{"compound": "KLaNbTiO6", "space_group": "F-43m, No. 216", "method": "r2SCAN+D3(BJ)-ATM", "volume [Å³/atom]": 12.4}